First-principles data

a-InGaZnO4 at a low density of 5.53 g/cm³, Ga atom (bonded to 4 O; 3.05 Å from the defect) at interstitial H (charge +1; as a hydroxyl; nearest metals Ga at 2.4 Å, Ga at 2.6 Å, Zn at 2.6 Å, Zn at 2.9 Å and Ga at 3.0 Å) / HSE06 on r2SCAN geometries (remark: such values missed their lab check; a learned potential made the glass) / ⁷¹Ga C_Q 11.6 MHz
amorphous In-Ga-Zn oxide (In:Ga:Zn = 1:2:1), Ga atom (bonded to 4 O; 3.33 Å from the defect) at an O vacancy holding one H (charge -1; as H on metal; the missing O was bonded to 1 In, 1 Ga and 1 Zn; nearest metals In at 2.0 Å, Zn at 2.1 Å, Ga at 2.6 Å, Ga at 3.2 Å and Zn at 3.5 Å) / HSE06 on r2SCAN geometries (remark: such values missed their lab check; a learned potential made the glass; metals trap two of the electrons, and in HSE06 such forms are almost never as stable as charge +1; includes a lasting rearrangement of the glass) / ⁷¹Ga C_Q 10.0 MHz
amorphous In-Ga-Zn oxide (In:Ga:Zn = 2:1:1), Ga atom (bonded to 5 O; 2.41 Å from the defect) at interstitial H (charge -1; as a hydroxyl; nearest metals Ga at 2.4 Å, Ga at 2.7 Å, In at 2.7 Å, Ga at 2.8 Å and Ga at 3.1 Å) / HSE06 on r2SCAN geometries (remark: such values missed their lab check; a learned potential made the glass; the structure isn't a minimum in HSE06; it may ionize in a larger cell; metals trap two of the electrons, and in HSE06 such forms are almost never as stable as charge +1) / ⁷¹Ga C_Q -6.6 MHz
amorphous gallium-zinc oxide (2:1 Ga:Zn), Ga atom (bonded to 4 O; 3.55 Å from the defect) at an O vacancy holding one H (charge -1; as H on metal; the missing O was bonded to 3 Ga; nearest metals Ga at 1.9 Å, Ga at 1.9 Å, Ga at 2.3 Å, Zn at 3.2 Å and Ga at 3.3 Å) / LAK on r2SCAN geometries (remark: such values missed their lab check; a learned potential made the glass; metals trap two of the electrons, and in HSE06 such forms are almost never as stable as charge +1) / ⁷¹Ga C_Q 22.0 MHz
amorphous-phase Ga2O3, Ga atom (bonded to 4 O at 1.77 to 2.00 Å), sample 4, generated by quenching, no defect introduced / DFT (r2SCAN) (remark: such values missed their lab check; a learned potential made the glass) / ⁷¹Ga C_Q -32.9 MHz / quadrupole asymmetry parameter η 0.67